According to PW6B95-D3(BJ)//ωB97X-D3(BJ), the gas-phase ligand exchange Ru(dmpd)2 + AlH3 → RuH(dmpd) + AlH2(dmpd) (dmpd: 2,4-dimethylpentadienyl) (remark: not checked against measurements; one step's saddle wasn't found in DFT) has a transition-state enthalpy at 298 K (relative to the separated reactants, singlet path, step 1 of 2) of 9.0 kJ/mol.
At the PW6B95-D3(BJ)//ωB97X-D3(BJ) level, the gas-phase ligand exchange MoO2Cl2 + Al(N(CH3)2)3 → MoO2(N(CH3)2)Cl + Al(N(CH3)2)2Cl (remark: not checked against measurements) shows a transition-state enthalpy at 298 K (relative to the separated reactants, singlet path, step 1 of 2) of -60.0 kJ/mol.
According to r²SCAN-D4//ωB97X-D3(BJ), the gas-phase ligand exchange Ir(hfac)(CO)2 + AlH3 → IrH(CO)2 + AlH2(hfac) (hfac: hexafluoroacetylacetonate) (remark: not checked against measurements) has a transition-state enthalpy at 298 K (relative to the separated reactants, singlet path, step 2 of 2) of -116.0 kJ/mol.
According to PW6B95-D3(BJ)//ωB97X-D3(BJ), the gas-phase addition MoO2Br2 + HCHO → Mo(HCOO)(OH)Br2 (remark: not checked against measurements) has a transition-state enthalpy at 298 K (relative to the separated reactants, triplet path, step 1 of 2) of 214.9 kJ/mol.
At the r²SCAN-D4//ωB97X-D3(BJ) level, the gas-phase ligand exchange TiBr4 + Al(CH3)3 → Ti(CH3)Br3 + Al(CH3)2Br (remark: not checked against measurements) shows a transition-state enthalpy at 298 K (relative to the separated reactants, singlet path, step 2 of 2) of 2.1 kJ/mol.
At the PW6B95-D3(BJ)//ωB97X-D3(BJ) level, the silyl-transfer reaction IrCl3 + SiH4 → Ir(SiH3)Cl2 + HCl in the gas phase (remark: not checked against measurements; strong spin-orbit coupling is left out) shows a transition-state enthalpy at 298 K (relative to the separated reactants, triplet path, step 1 of 2) of -89.7 kJ/mol.
According to CCSD(T)//ωB97X-D3(BJ), the gas-phase proton-transfer reaction PtCl2(CO)2 + CH3OH → Pt(CH3O)Cl(CO)2 + HCl (remark: the same calculation in ωB97M-V missed its lab check on activation energies; one step's saddle wasn't found in DFT; its basis overbinds saddles with such heavy atoms, so the barrier is probably too low) has a transition-state enthalpy at 298 K (relative to the separated reactants, singlet path, step 1 of 2) of 99.1 kJ/mol.
According to ωB97M-V//ωB97X-D3(BJ), the gas-phase oxidative addition Mo(CH2CHCH2)Cp(CO) + Si2H6 → Mo(CH2CHCH2)(SiH3)2Cp(CO) (remark: this method missed its lab check on activation energies; part of the path wasn't followed, so the barrier may be higher) has a transition-state enthalpy at 298 K (relative to the separated reactants, singlet path, step 2 of 2) of -126.9 kJ/mol.
At the CCSD(T)//ωB97X-D3(BJ) level, the gas-phase insertion HfF4 + SiH2 → Hf(SiH2F)F3 (remark: the same calculation in ωB97M-V missed its lab check on activation energies; its basis overbinds saddles with such heavy atoms, so the barrier is probably too low) shows a transition-state enthalpy at 298 K (relative to the separated reactants, singlet path, step 2 of 2) of -100.6 kJ/mol.
At the r²SCAN-D4//ωB97X-D3(BJ) level, the gas-phase ligand exchange Pt(MeCp)(CH3)3 + Al(CH3)2Cl → Pt(MeCp)(CH3)2Cl + Al(CH3)3 (remark: not checked against measurements) shows a transition-state enthalpy at 298 K (relative to the separated reactants, singlet path, step 1 of 2) of 41.2 kJ/mol.
According to ωB97M-V//ωB97X-D3(BJ), the gas-phase protolysis MoH2Cp2 + N2H4 → MoH(NH2NH)Cp2 + H2 (remark: this method missed its lab check on activation energies; one step's saddle wasn't found in DFT) has a transition-state enthalpy at 298 K (relative to the separated reactants, singlet path, step 1 of 2) of 257.0 kJ/mol.
At the PBE0-D3(BJ)//ωB97X-D3(BJ) level, the bimolecular oxidative-addition reaction between MoCl$_4$(g) and N$_2$H$_4$(g) producing Mo(NH$_2$)$_2$Cl$_4$(g) (remark: the same calculation in ωB97M-V missed its lab check on activation energies; DFT didn't confirm the whole path; spin-contaminated) shows a transition-state enthalpy at 298 K (relative to the separated reactants, singlet path, step 1 of 2) of -35.3 kJ/mol.
At the ωB97M-V//ωB97X-D3(BJ) level, the gas-phase oxidative addition Co(CO)2(NO) + Si2H6 → Co(SiH3)2(CO)2(NO) (remark: this method missed its lab check on activation energies; spin-contaminated) shows a transition-state enthalpy at 298 K (relative to the separated reactants, singlet path, step 2 of 2) of -3.8 kJ/mol.
According to PW6B95-D3(BJ)//ωB97X-D3(BJ), the ligand-exchange pathway from MoF$_6$ + AlH$_3$ to MoHF$_5$ + AlH$_2$F in the gas phase (remark: not checked against measurements) has a transition-state enthalpy at 298 K (relative to the separated reactants, singlet path, step 2 of 2) of -104.5 kJ/mol.
At the PBE0-D3(BJ)//ωB97X-D3(BJ) level, the gas-phase insertion MoH2Cp2 + SiF2 → MoH(SiHF2)Cp2 (remark: the same calculation in ωB97M-V missed its lab check on activation energies; part of the path wasn't followed, so the barrier may be higher) shows a transition-state enthalpy at 298 K (relative to the separated reactants, singlet path) of 4.6 kJ/mol.
According to PBE0-D3(BJ)//ωB97X-D3(BJ), the gas-phase insertion SiHCl3 + SiH2 → SiH3SiCl3 (remark: the same calculation in ωB97M-V missed its lab check on activation energies; part of the path wasn't followed, so the barrier may be higher) has a transition-state enthalpy at 298 K (relative to the separated reactants, singlet path, step 2 of 2) of -34.7 kJ/mol.